We ran r2SCAN on CrAl2 in Pnma, no. 62 (AFM stacking of FM (010) layers) and found that its mean density of states in a window of roughly ±0.4 eV centred on E_F is 0.447 states/eV per atom, its largest local magnetic moment (spin contribution) is 3.147 Bohr magnetons and its energy relative to the FM-initialized state is -148.0 meV per Cr atom.

When Cu6SnO8 in Fm-3m, no. 225 (6 GPa) is calculated with rMS-RPBEl, the mean density of states in a window of roughly ±0.4 eV centred on E_F is 0.428 states/eV per atom.

When TiSn3S2Se4Te2 in P3m1, no. 156 is calculated with r2SCAN+D3(BJ), the mean density of states in a window of roughly ±0.4 eV centred on E_F is 0.366 states/eV per atom.

When Ti4GeN2 in Cmcm is calculated with mBEEF, the mean density of states in a window of roughly ±0.4 eV centred on E_F is 0.484 states/eV per atom.

When TiSn3S7Te in P3m1, no. 156 (uniaxial ε_[11-20] = +2.4%, ε_⊥ = 0) is calculated with MS0 (remark: doubtful: the average over energy may be far from the value at the Fermi level itself, and can even change the other way), the mean density of states in a window of roughly ±0.4 eV centred on E_F is 0.269 states/eV per atom.

When V2O5 in I4/mmm, no. 139 (at the lattice parameters of Nb2O5) is calculated with r2SCAN, the mean density of states in a window of roughly ±0.4 eV centred on E_F is 0.220 states/eV per atom and the largest local magnetic moment (spin contribution) is 0.544 Bohr magnetons.

When Nb4Pd3PtSi8 in I-42m, no. 121 is calculated with PBEsol, the mean density of states in a window of roughly ±0.4 eV centred on E_F is 0.507 states/eV per atom.

We ran HSE06+D3(BJ) on W3TaS2Se4Te2 in P3m1, no. 156 (P3m1 ordered phase, 8% dissimilar pairs) and found that its mean density of states in a window of roughly ±0.4 eV centred on E_F is 0.141 states/eV per atom.

We ran TM on In6S2Se2Te5 in C2/m (on the lattice of Sb6S2Se2Te5) and found that its mean density of states in a window of roughly ±0.4 eV centred on E_F is 0.259 states/eV per atom.

When Ba6Ni5S15 in R32, no. 155 is calculated with LDA, the mean density of states in a window of roughly ±0.4 eV centred on E_F is 0.616 states/eV per atom.

We ran r2SCAN on LiMgCu12Al2 in Imm2, no. 44 (biaxially strained by -1.6% in the (010) plane) and found that its mean density of states in a window of roughly ±0.4 eV centred on E_F is 0.248 states/eV per atom, its elastic strain energy is 6.114 meV per atom and its ⟨σ_∥⟩ (tension positive) is -5.057 GPa.

When ReW3S4Se4 in Imm2 is calculated with MS0, the mean density of states in a window of roughly ±0.4 eV centred on E_F is 0.200 states/eV per atom.